Computed values

Compound & Symmetry & Case & Theory & Remark & Emission width at 0 K (electron capture at charge +1) [eV] \\
\hline
InGaZnO4 & P2/m & Mn on Ga's site, with its cations ordered, net spin 3 μB at charge +1 and 4 μB at charge 0 & HISS & such values missed their lab check & 0.60 \\